First-principles data

ordered K$_{1.5}$Li$_{0.5}$PbO$_3$ [C2/m] was studied in r²SCAN, where its Pb–O nearest-neighbor distance equals 2.21 Å, its Li–O nearest-neighbor distance equals 2.30 Å and its K–O nearest-neighbor distance equals 2.65 Å.
Within r²SCAN, Pd$_7$InTe$_2$ [I4/mmm] is found to have a Pd–Te nearest-neighbor distance of 2.68 Å, a Pd–In nearest-neighbor distance of 2.82 Å and a NN Pd–Pd separation of 2.82 Å.
Sr$_4$Ag [I4/m] was studied in r²SCAN, where its Sr–Ag nearest-neighbor distance equals 3.43 Å.
hafnium indium carbide (Hf$_2$InC) [R3m] was studied in r²SCAN, where its Hf–C nearest-neighbor distance equals 2.25 Å and its Hf–In nearest-neighbor distance equals 3.14 Å.
Within r2SCAN+rVV10, Na2BiAsTe4 [P2/m] is found to have an As–Te nearest-neighbor distance of 2.94 Å, a Bi–Te nearest-neighbor distance of 3.11 Å and a Na–Te nearest-neighbor distance of 3.15 Å.
K$_6$I$_3$Br$_2$Cl [C2/m] was studied in r2SCAN+rVV10, where its K–Cl nearest-neighbor distance equals 3.20 Å, its K–Br nearest-neighbor distance equals 3.29 Å and its K–I nearest-neighbor distance equals 3.44 Å.
Within r²SCAN, barium aluminum niobate (Ba$_2$AlNbO$_6$) [R$\bar{3}$m] is found to have an Al–O nearest-neighbor distance of 1.91 Å, a Nb–O nearest-neighbor distance of 1.95 Å and a Ba–O nearest-neighbor distance of 2.74 Å.
Na$_2$ScReO$_6$ [R$\bar{3}$] was studied in r²SCAN, where its Re–O nearest-neighbor distance equals 1.87 Å, its Sc–O nearest-neighbor distance equals 2.08 Å and its Na–O nearest-neighbor distance equals 2.37 Å.
Within r²SCAN, Y$_6$PdSe$_2$S$_3$ [C2/m] is found to have an Y–S nearest-neighbor distance of 2.74 Å, an Y–Pd nearest-neighbor distance of 2.80 Å and an Y–Se nearest-neighbor distance of 2.88 Å.
ScZr2Ru [P4mm] was studied in r²SCAN, where its Sc–Ru nearest-neighbor distance equals 2.77 Å, its Zr–Ru nearest-neighbor distance equals 2.80 Å and its NN Zr–Zr separation equals 3.13 Å.
RaSi$_7$N$_{10}$ [Pc] was studied in r²SCAN, where its Si–N nearest-neighbor distance equals 1.66 Å and its Ra–N nearest-neighbor distance equals 2.96 Å.
La$_3$Zn$_2$Al$_3$ [Cmcm] was studied in r²SCAN, where its Zn–Al nearest-neighbor distance equals 2.68 Å, its La–Zn nearest-neighbor distance equals 3.19 Å and its La–Al nearest-neighbor distance equals 3.20 Å.
Within r2SCAN+rVV10, ordered Y$_3$SbTe$_{0.5}$Se$_{1.5}$ [C2/m] is found to have an Y–Se nearest-neighbor distance of 2.86 Å, an Y–Sb nearest-neighbor distance of 3.02 Å and an Y–Te nearest-neighbor distance of 3.10 Å.
Cs2PbThS4 [P2/m] was studied in r2SCAN+rVV10, where its Th–S nearest-neighbor distance equals 2.76 Å, its Pb–S nearest-neighbor distance equals 2.98 Å and its Cs–S nearest-neighbor distance equals 3.42 Å.
Ti$_2$Te$_3$ [C2/m] was studied in r²SCAN, where its Ti–Te nearest-neighbor distance equals 2.76 Å.
Within r2SCAN+rVV10, TlZnGaBr$_4$ [P2$_1$/m] is found to have a Zn–Br nearest-neighbor distance of 2.40 Å, a Ga–Br nearest-neighbor distance of 3.01 Å and a Tl–Br nearest-neighbor distance of 3.28 Å.
Hf4ZnInC2 [P-6m2] was studied in r²SCAN, where its Hf–C nearest-neighbor distance equals 2.26 Å, its Hf–Zn nearest-neighbor distance equals 2.97 Å and its Hf–In nearest-neighbor distance equals 3.13 Å.
Within r2SCAN+U, CeAl$_2$PuO$_6$ [C2] is found to have an Al–O nearest-neighbor distance of 1.89 Å, a Pu–O nearest-neighbor distance of 2.47 Å and a Ce–O nearest-neighbor distance of 2.48 Å.
Within r²SCAN, ScZrRu [Ima2] is found to have a Zr–Ru nearest-neighbor distance of 2.71 Å and a Sc–Ru nearest-neighbor distance of 2.75 Å.
Ni$_3$AuBi$_8$ [R$\bar{3}$] was studied in r²SCAN, where its Ni–Bi nearest-neighbor distance equals 2.64 Å and its Au–Bi nearest-neighbor distance equals 2.91 Å.
C$_{26}$H$_{24}$Cl$_2$CoN$_8$O$_{10}$S$_2$ [P$\bar{1}$] was studied in r2SCAN+rVV10, where its O–H nearest-neighbor distance equals 0.98 Å, its C–H nearest-neighbor distance equals 1.08 Å, its C–N nearest-neighbor distance equals 1.31 Å, its O–Cl nearest-neighbor distance equals 1.44 Å, its C–S nearest-neighbor distance equals 1.71 Å and its Co–O nearest-neighbor distance equals 2.09 Å.
Ni$_2$IrZn$_4$ [I4/mmm] was studied in r²SCAN, where its Ir–Zn nearest-neighbor distance equals 2.51 Å and its Ni–Zn nearest-neighbor distance equals 2.51 Å.
Within r2SCAN+rVV10, BaNiNpSe$_3$ [Cmcm] is found to have a Ni–Se nearest-neighbor distance of 2.42 Å, a Np–Se nearest-neighbor distance of 2.81 Å and a Ba–Se nearest-neighbor distance of 3.23 Å.
Within r²SCAN, Zr$_4$RhPd [Cmmm] is found to have a Zr–Pd nearest-neighbor distance of 2.87 Å and a Zr–Rh nearest-neighbor distance of 2.87 Å.
Within r2SCAN+rVV10, C$_{10}$H$_{10}$ClNO$_3$ [P$\bar{1}$] is found to have a H–O nearest-neighbor distance of 0.97 Å, a H–N nearest-neighbor distance of 1.05 Å, a C–H nearest-neighbor distance of 1.08 Å, a C–O nearest-neighbor distance of 1.22 Å, a C–N nearest-neighbor distance of 1.32 Å and a NN C–C separation of 1.37 Å.
Within r²SCAN, Ag$_4$Mo$_2$O$_9$ [P$\bar{1}$] is found to have a Mo–O nearest-neighbor distance of 1.77 Å and an Ag–O nearest-neighbor distance of 2.12 Å.
Within r²SCAN, In2AlF5 [P4/mmm] is found to have an Al–F nearest-neighbor distance of 1.79 Å and an In–F nearest-neighbor distance of 2.91 Å.
MnCoGe [P$\bar{6}$2m] was studied in r²SCAN, where its Co–Ge nearest-neighbor distance equals 2.41 Å and its Mn–Co nearest-neighbor distance equals 2.55 Å.
Within r²SCAN, TiFePt$_{14}$ [P4/mmm] is found to have a Fe–Pt nearest-neighbor distance of 2.73 Å, a NN Pt–Pt separation of 2.73 Å and a Ti–Pt nearest-neighbor distance of 2.73 Å.
Within r²SCAN, Zr5AlSn2 [I4/mcm] is found to have a NN Al–Al separation of 2.77 Å, a NN Zr–Zr separation of 2.77 Å, a Zr–Al nearest-neighbor distance of 2.91 Å and a Zr–Sn nearest-neighbor distance of 2.95 Å.
AgHgI$_3$ [C2/m] was studied in r2SCAN+rVV10, where its Hg–I nearest-neighbor distance equals 2.81 Å and its Ag–I nearest-neighbor distance equals 2.89 Å.
Within r²SCAN, La$_2$NiC$_4$ [Ibam] is found to have a NN C–C separation of 1.33 Å, a Ni–C nearest-neighbor distance of 2.02 Å and a La–C nearest-neighbor distance of 2.57 Å.